Simulation summary

crystal; space group; system; theory; remark; result
orthorhombic AlSi2Y2; Immm; (100) face, 4.1-Å-thick slab; PBE; doubtful; density of states within about 0.2 eV of the Fermi level 0.476 states/eV per atom
tetragonal Pt2Si; -; (101) face, 13.1-Å-thick slab; rev-vdW-DF2; -; density of states within about 0.2 eV of the Fermi level 0.285 states/eV per atom
tetragonal Al2LaPd2; P4/nmm; -; PBEsol; -; density of states within about 0.2 eV of the Fermi level 0.771 states/eV per atom
RuSc; -; slab cut parallel to the (110) plane, about 9 Å thick, with titanium in place of the outermost scandium; r2SCAN; -; density of states within about 0.2 eV of the Fermi level 0.769 states/eV per atom
rhombohedral FePd; R-3m; (11-20) face, 5.4-Å-thick slab; LDA; -; "density of states within about 0.2 eV of the Fermi level 0.923 states/eV per atom; spin polarisation near the Fermi level -70.38 %; largest spin moment on one atom 3.145 μB"
tetragonal Ge2Ru2Th; I4/mmm; -; LDA; -; density of states within about 0.2 eV of the Fermi level 0.487 states/eV per atom
orthorhombic MoW5; Cmmm; (010) face, 9.0-Å-thick slab; PBE; doubtful; density of states within about 0.2 eV of the Fermi level 0.834 states/eV per atom
TaWGe4; Cmmm; -; PBEsol; -; density of states within about 0.2 eV of the Fermi level 0.280 states/eV per atom
hexagonal LaNiZn; P-62m; -; PW91; -; density of states within about 0.2 eV of the Fermi level 0.721 states/eV per atom
trigonal BiIn2Te3; P-3m1; (10-10) face, 3.8-Å-thick slab; PBE; doubtful; density of states within about 0.2 eV of the Fermi level 0.435 states/eV per atom
GeNiSi; -; slab cut parallel to the (110) plane, about 8 Å thick, with titanium in place of the outermost silicon; AM05; -; density of states within about 0.2 eV of the Fermi level 0.532 states/eV per atom
orthorhombic MoTi; Cmmm; (010) face, 6.9-Å-thick slab; PBEsol; -; density of states within about 0.2 eV of the Fermi level 1.198 states/eV per atom